Calculated properties

aluminum nitride / GW (G0W0@LDA) / calculated smallest direct gap 6.044 eV [experiment: band gap = 6.28 eV (wurtzite, 300 K)]
SnGeS₄ (I4̄), uniaxial [100] strain of +1.6% / DFT (PBEsol) / calculated smallest direct gap 2.019 eV
thallium(I) oxide, 2D form, under an in-plane biaxial strain of +1.5% / DFT (r2SCAN) / calculated smallest direct gap 1.339 eV
rocksalt indium nitride / DFT (r2SCAN) / calculated smallest direct gap 1.253 eV [experiment: InN (wurtzite, P63mc): band gap = 0.7 eV (298 K, approximate)]